r2SCAN meta-GGA predicts that the Li-Pd-Ga compound LiPdGa<sub>2</sub> (Fm-3m) has a mean absorption cross section per unit volume of a small sphere in water at wavelengths from 700 to 1350 nm of 5.9 μm² per μm³ and a mean absorption cross section per unit volume of a small sphere in water at wavelengths from 400 to 700 nm of 14.2 μm² per μm³.
r2SCAN meta-GGA predicts that copper arsenide (CuAs<sub>2</sub>) (Pa-3) has a mean absorption cross section per unit volume of a small sphere in water at wavelengths from 700 to 1350 nm of 3.3 μm² per μm³ and a mean absorption cross section per unit volume of a small sphere in water at wavelengths from 400 to 700 nm of 9.6 μm² per μm³.
r2SCAN meta-GGA predicts that Cr3Si-type Ti<sub>3</sub>Hg has a mean absorption cross section per unit volume of a small sphere in water at wavelengths from 700 to 1350 nm of 3.5 μm² per μm³ and a mean absorption cross section per unit volume of a small sphere in water at wavelengths from 400 to 700 nm of 18.9 μm² per μm³.
r2SCAN+rVV10 predicts that Au4Sn5 (R3m) has a mean absorption cross section per unit volume of a small sphere in water at wavelengths from 700 to 1350 nm of 2.2 μm² per μm³ and a mean absorption cross section per unit volume of a small sphere in water at wavelengths from 400 to 700 nm of 8.6 μm² per μm³.
r2SCAN+rVV10 predicts that SnSb (R3m) has a mean absorption cross section per unit volume of a small sphere in water at wavelengths from 700 to 1350 nm of 1.3 μm² per μm³ and a mean absorption cross section per unit volume of a small sphere in water at wavelengths from 400 to 700 nm of 5.1 μm² per μm³.
r2SCAN+rVV10 gives yttrium carbide (YC) (C2/m) a mean absorption cross section per unit volume of a small sphere in water at wavelengths from 700 to 1350 nm of 9.1 μm² per μm³ and a mean absorption cross section per unit volume of a small sphere in water at wavelengths from 400 to 700 nm of 28.9 μm² per μm³.
r2SCAN meta-GGA predicts that the Li-Hf-Cu compound LiHfCu<sub>4</sub> (F-43m) has a mean absorption cross section per unit volume of a small sphere in water at wavelengths from 700 to 1350 nm of 3.4 μm² per μm³ and a mean absorption cross section per unit volume of a small sphere in water at wavelengths from 400 to 700 nm of 20.6 μm² per μm³.
r2SCAN meta-GGA predicts that MgCuIn (Pnma) (wavelength: 633, thickness: 10) has a mean absorption cross section per unit volume of a small sphere in water at wavelengths from 700 to 1350 nm of 2.8 μm² per μm³ and a ⟨ε<sub>2</sub>^inter⟩ (λ = 800–2500 nm) of 51.6.
r2SCAN meta-GGA gives NbNiP (Pnma) a mean absorption cross section per unit volume of a small sphere in water at wavelengths from 700 to 1350 nm of 5.0 μm² per μm³ and a mean absorption cross section per unit volume of a small sphere in water at wavelengths from 400 to 700 nm of 11.5 μm² per μm³.
r2SCAN meta-GGA predicts that Sn2Sb3Te2 (R-3m) has a mean absorption cross section per unit volume of a small sphere in water at wavelengths from 700 to 1350 nm of 2.6 μm² per μm³ and a mean absorption cross section per unit volume of a small sphere in water at wavelengths from 400 to 700 nm of 9.4 μm² per μm³.
r2SCAN+rVV10 predicts that zinc antimonide (Zn<sub>7</sub>Sb<sub>2</sub>) (R-3m) has a mean absorption cross section per unit volume of a small sphere in water at wavelengths from 700 to 1350 nm of 1.3 μm² per μm³ and a mean absorption cross section per unit volume of a small sphere in water at wavelengths from 400 to 700 nm of 7.1 μm² per μm³.
r2SCAN meta-GGA predicts that the Ca-In-Sn compound CaIn<sub>6</sub>Sn (Fm-3m) has a mean absorption cross section per unit volume of a small sphere in water at wavelengths from 700 to 1350 nm of 1.3 μm² per μm³ and a mean absorption cross section per unit volume of a small sphere in water at wavelengths from 400 to 700 nm of 5.3 μm² per μm³.
r2SCAN+rVV10 gives silver gold telluride (AgAuTe<sub>2</sub>) (P-3m1) a mean absorption cross section per unit volume of a small sphere in water at wavelengths from 700 to 1350 nm of 5.5 μm² per μm³ and a mean absorption cross section per unit volume of a small sphere in water at wavelengths from 400 to 700 nm of 26.5 μm² per μm³.
r2SCAN meta-GGA predicts that platinum silicide (Pt<sub>6</sub>Si) (P4/mmm) has a mean absorption cross section per unit volume of a small sphere in water at wavelengths from 700 to 1350 nm of 4.0 μm² per μm³ and a mean absorption cross section per unit volume of a small sphere in water at wavelengths from 400 to 700 nm of 16.3 μm² per μm³.
r2SCAN meta-GGA predicts that the Li-Pt-Bi compound Li<sub>2</sub>PtBi (F-43m) has a mean absorption cross section per unit volume of a small sphere in water at wavelengths from 700 to 1350 nm of 10.9 μm² per μm³ and a mean absorption cross section per unit volume of a small sphere in water at wavelengths from 400 to 700 nm of 21.8 μm² per μm³.
r2SCAN meta-GGA predicts that the Ti-W-Mo-Re compound Ti<sub>2</sub>WMo<sub>3</sub>Re<sub>4</sub> (R-3m) has a mean absorption cross section per unit volume of a small sphere in water at wavelengths from 700 to 1350 nm of 3.5 μm² per μm³ and a mean absorption cross section per unit volume of a small sphere in water at wavelengths from 400 to 700 nm of 9.4 μm² per μm³.